First-principles data

ωB97M-V//r2SCAN+rVV10 gives the reaction SbH3(g) → SbH2* + H* (dissociative adsorption; SbH2 goes to the In atom and H to the As atom) at two bonded surface atoms (bare In and bare As) on InAs(110) surface without adsorbates (A = 1.57 nm² per surface cell) (remark: not checked against measurements) an adsorption energy before reaction (negative if bound) of -0.65 eV, a reaction energy (from the separated reactants to the product) of -0.62 eV and a reaction energy (from the separated reactants to the product, at the best site found) of -0.99 eV.

HSE06-D3(BJ)//r2SCAN+rVV10 predicts that the ligand transfer F* + PCl3 → Cl* + PFCl2, which hands Cl to a top Zn atom (originally bonded to 4 F and 1 O) on F-terminated wurtzite ZnO(10-10) with 11.9 F/nm² (surface area of 1.34 nm² per cell) (remark: not checked against measurements; the surface is metastable, as it has a lower form) has an adsorption energy before reaction (negative if bound) of -0.61 eV, a reaction energy (from the separated reactants to the adsorbed products, before desorption) of -0.62 eV and a reaction energy (from the separated reactants to the separated products, in the surface's lowest form found) of -0.92 eV.

HSE06-D3(BJ)//r2SCAN+rVV10 gives the etch step (*Ge)(*GeH)GeF2 + H2O(g) → (*Ge)GeF2(OH) + *GeH2 (H2O breaking the Ge-Ge chain bond; once the site has reacted with 1 HF) on Ge(110), with one H on each top Ge atom (1.36 nm² cell) (remark: not checked against measurements) an adsorption energy before reaction (negative if bound) of -0.27 eV and a reaction energy (from the separated reactants to the product) of 0.46 eV.

HSE06-D3(BJ)//r2SCAN+rVV10 predicts that the reaction O-SbBr2* + H2O → O-SbBr(OH)* + HBr (co-reactant's ligand exchange; following O-H* + SbBr3 → O-SbBr2* + HBr; the grafted Sb is bonded to one O of the surface) on α-cristobalite SiO2(101) with 4.9 Q3 silanols (single Si-OH) per nm² (A = 1.63 nm² per surface cell) (remark: not checked against measurements) has an adsorption energy before reaction (negative if bound) of -0.70 eV, a reaction energy (from the separated reactants to the separated products) of 0.62 eV, a reaction energy (from the separated reactants to the adsorbed products, before desorption) of 0.25 eV and a desorption energy of the gaseous product of 0.38 eV.

HSE06-D3(BJ)//r2SCAN+rVV10 predicts that the reaction O-ZnEt* + H2O → O-Zn(OH)* + C2H6 (co-reactant's ligand exchange; following O-H* + ZnEt2 → O-ZnEt* + C2H6; the grafted Zn is bonded to one O and one OH of the surface) on hydroxylated monoclinic HfO2(-111), with 2.3 terminal OH and 2.3 bridging OH per nm² (1.31 nm² cell) (remark: not checked against measurements) has an adsorption energy before reaction (negative if bound) of -1.30 eV, a reaction energy (from the separated reactants to the separated products) of -1.08 eV, a reaction energy (from the separated reactants to the adsorbed products, before desorption) of -1.51 eV and a desorption energy of the gaseous product of 0.43 eV.

RPBE//r2SCAN+rVV10 predicts that the reaction C3H8(g) → CH(CH3)2* + H* (dissociative adsorption; CH(CH3)2 goes to the In adatom and H to the N rest atom) at an adatom and the nearest rest atom (bare In and bare N) on clean InN(000-1) surface with indium adatoms in a (2×2) arrangement (A = 1.30 nm² per surface cell) (remark: not checked against measurements) has an adsorption energy before reaction (negative if bound) of 0.24 eV and a reaction energy (from the separated reactants to the product) of -1.65 eV.

r2SCAN+rVV10 gives the etch step (*Si)3Si(CH3) + H2O(g) → (*Si)2Si(CH3)(OH) + *SiH (H2O breaking the Si-Si back bond) on hydrogen-terminated silicon (111) with one Si-H bond per top-layer atom (simulation cell of 1.15 nm²) (remark: not checked against measurements) an adsorption energy before reaction (negative if bound) of -0.13 eV and a reaction energy (from the separated reactants to the product) of 0.24 eV.

HSE06-D3(BJ)//r2SCAN+rVV10 with a ωB97M-V cluster correction gives the reaction Si-N-H* + AlMe3 → Si-N-AlMe2* + CH4 (next cycle's ligand exchange; following N-H* + SiCl4 → N-SiCl3* + HCl and then N-SiCl3* + NH3 → N-SiCl2(NH2)* + HCl and then N-SiCl2(NH2)* + NH3 → N-SiCl(NH2)2* + HCl and then N-SiCl(NH2)2* + NH3 → N-Si(NH2)3* + HCl; the grafted Si is bonded to one NH of the surface) on β-Si3N4(0001) terminated with 6.0 NH2 and 6.0 NH groups per nm² (in-plane supercell area of 1.50 nm²) (remark: not checked against measurements) an adsorption energy before reaction (negative if bound) of -1.58 eV, a reaction energy (from the separated reactants to the separated products) of -2.07 eV, a reaction energy (from the separated reactants to the adsorbed products, before desorption) of -2.19 eV and a desorption energy of the gaseous product of 0.11 eV.

r2SCAN+rVV10 gives the etch step *Ga + *AsH2 + HCl(g) → *Ga-Cl + AsH3(g) (HCl turning AsH2 into AsH3, with its Cl going to Ga; once the site has reacted with 2 HCl) on bare In0.5Ga0.5As(110) (1.46 nm² cell) (remark: not checked against measurements; the alloy is an ordered stand-in) an adsorption energy before reaction (negative if bound) of -0.58 eV, a reaction energy (from the separated reactants to the separated products) of -0.54 eV and a reaction energy (from the separated reactants to the adsorbed products, before desorption) of -0.15 eV.

RPBE//r2SCAN+rVV10 gives the reaction O-H* + InCp → O-In* + CpH (first ligand exchange) on hydroxylated α-Al2O3(0001) slab carrying 15.3 bridging OH groups per square nanometre (in-plane supercell area of 1.37 nm²) (remark: not checked against measurements) an adsorption energy before reaction (negative if bound) of 0.28 eV, a reaction energy (from the separated reactants to the separated products) of 0.65 eV, a reaction energy (from the separated reactants to the separated products, at the best site found) of 0.29 eV, a reaction energy (from the separated reactants to the adsorbed products, before desorption) of 0.92 eV and a desorption energy of the gaseous product of -0.27 eV.

HSE06-D3(BJ)//r2SCAN+rVV10 predicts that the ligand transfer F* + NbCl5 → Cl* + NbFCl4, which hands Cl to the added Zr atom (originally bonded to 6 F) on β-ZrF4(100) with one added ZrF4 unit (1.54 nm² cell) (remark: not checked against measurements) has an adsorption energy before reaction (negative if bound) of -1.04 eV, a reaction energy (from the separated reactants to the separated products) of 0.06 eV, a reaction energy (from the separated reactants to the adsorbed products, before desorption) of -1.09 eV and a desorption energy of the gaseous product of 1.15 eV.

rev-vdW-DF2//r2SCAN+rVV10 predicts that the reaction AsH3(g) → AsH2* + H* (dissociative adsorption; AsH2 goes to the Ga atom and H to the N atom) at two bonded surface atoms (bare Ga and bare N) on clean (11-20)-oriented GaN surface (in-plane supercell area of 1.14 nm²) (remark: not checked against measurements) has an adsorption energy before reaction (negative if bound) of -0.72 eV and a reaction energy (from the separated reactants to the product) of -1.60 eV.

RPBE//r2SCAN+rVV10 gives the reaction H2(g) + CH3* → H* + CH4(g) (exchange with a surface group; the molecule's H atom bonds to the surface group's C atom, and the rest of the molecule stays on the surface) at a surface Ga atom on otherwise clean GaAs(111)A-2×2 (a neighbouring As bears H, 1.66 nm² cell) (remark: not checked against measurements) an adsorption energy before reaction (negative if bound) of 0.04 eV, a reaction energy (from the separated reactants to the separated products) of -0.46 eV, a reaction energy (from the separated reactants to the adsorbed products, before desorption) of -0.39 eV and a desorption energy of the gaseous product of -0.08 eV.

rev-vdW-DF2//r2SCAN+rVV10 predicts that the reaction H2O(g) + H* → OH* + H2(g) (exchange with a surface group; the molecule's H atom bonds to the surface group's H atom, and the rest of the molecule stays on the surface) at a surface Al atom on otherwise pristine AlN(11-20) surface (in-plane supercell area of 1.07 nm²) (remark: not checked against measurements) has an adsorption energy before reaction (negative if bound) of -1.98 eV, a reaction energy (from the separated reactants to the separated products) of -0.64 eV, a reaction energy (from the separated reactants to the adsorbed products, before desorption) of -0.85 eV and a desorption energy of the gaseous product of 0.21 eV.

rev-vdW-DF2//r2SCAN+rVV10 predicts that the reaction O-Mg(C5H5)* + O3 → O-Mg(C5H5O3)* (oxidant's insertion; following O-H* + MgCp2 → O-Mg(C5H5)* + CpH; the grafted Mg is bonded to one O and two OH of the surface) on hydroxylated (111) surface of MgO with 13.1 bridging OH nm⁻² (A = 0.91 nm² per surface cell) (remark: not checked against measurements; an electron probably moves on adsorption; its electronic state is in doubt; the surface has already gained unpaired spins) has an adsorption energy before reaction (negative if bound) of -0.72 eV.

r2SCAN+rVV10 predicts that the etch step (*Si)Ge(OH)3 + H2O(g) → *SiH + Ge(OH)4(g) (H2O breaking the last Ge-Si back bond; once the site has reacted with 2 H2O) on Si0.5Ge0.5(100)-2×1 with one H saturating the dangling bond of each dimer atom (initial d(Ge-O) = 1.78, 1.79, 1.80 Å and d(Ge-Si) = 2.39 Å at the reacting Ge, 2.39 Å bond broken, cell area 1.22 nm²) (remark: not checked against measurements; one random arrangement of the alloy) has an adsorption energy before reaction (negative if bound) of -0.50 eV.

HSE06-D3(BJ)//r2SCAN+rVV10 gives the etch step CH2F2(g) → CH2F (on 1 O) + F (on 2 Ga), with the surface's O-Ga formed (CH2F2 breaking its C-F bond) on clean β-Ga2O3(010) surface (simulation cell of 1.37 nm²) (remark: not checked against measurements; the surface is metastable, as it has a lower form) an adsorption energy before reaction (negative if bound) of -0.67 eV and a reaction energy (from the separated reactants to the product) of -2.29 eV.

r2SCAN+rVV10 gives the etch step (*N)(*O)2SiF + HF(g) → (*N)(*O)SiF2 + *OH (HF breaking the Si-O back bond, with a neighbouring group of the surface as the proton's relay) on amorphous Si2N2O with 1.7 × 10¹⁴ NH2/cm², 3.4 × 10¹⁴ OH/cm² and 3.4 × 10¹⁴ NH/cm² (Si centre, starting bond lengths Si–F 1.59 Å, Si–O 1.62 Å, Si–O 1.62 Å, Si–N 1.70 Å, 1.62 Å bond cleaved, surface area per cell 1.18 nm²) (remark: not checked against measurements; one patch of a glass that a learned potential made; one site of one small amorphous model; the surface is metastable, as it has a lower form) an adsorption energy before reaction (negative if bound) of -0.83 eV and a reaction energy (from the separated reactants to the product, at the best site found) of -0.51 eV.

rev-vdW-DF2//r2SCAN+rVV10 gives the reaction H(g) + CH3* → CH4(g) (abstraction by a radical) at a surface Si atom on otherwise H-covered 4H-SiC(11-20) (with an H-terminated C neighbour, 1.07 nm² supercell) (remark: not checked against measurements) an adsorption energy before reaction (negative if bound) of -0.03 eV, a reaction energy (from the separated reactants to the adsorbed products, before desorption) of -1.30 eV and a desorption energy of the gaseous product of 0.13 eV.